With DFT (PBEsol), we obtain for a neutral gallium vacancy (V(Ga)) (next to 1 As, 2 P and 1 Sb) in AsGa₈P₆Sb (No. 38) (32-atom cell, from the pure elements) a formation energy of 2.49 eV.

Calculations on the (11-20) Co₅Pd₃ surface (No. 156) (6.5 Å film) with BEEF-vdW yield a work function of 4.77 eV.

With HSE06 hybrid DFT, we obtain for the (010) MoPt2-type Pt₂W surface (9.9 Å film) a work function of 5.01 eV.

Calculations on Mg2Hg2SeS3 (Pm) with r2SCAN meta-GGA yield a mean distance from Se to its 4 nearest neighbours of 2.582 Å and a mean distance from S to its 4 nearest neighbours of 2.524 Å.